RhIrO₄ in Cmmm, (0 1 0) surface, 9.5 Å film; DFT (PBEsol); density of states within about 0.2 eV of the Fermi level 0.693 states/eV per atom
CoPt, (001)-oriented film, about 9 Å thick ({311} on the underlying cubic axes), with Ir for the outermost Pt; DFT (PBEsol); density of states within about 0.2 eV of the Fermi level 1.421 states/eV per atom; spin polarisation near the Fermi level -33.26 %; largest spin moment on one atom 1.783 μB
ordered CoGa₀.₅Al₀.₅, (110)-oriented film, about 8 Å thick; DFT (PBE); density of states within about 0.2 eV of the Fermi level 0.727 states/eV per atom
HfZr₂N₃ in Immm; vdW-DF-cx; density of states within about 0.2 eV of the Fermi level 0.309 states/eV per atom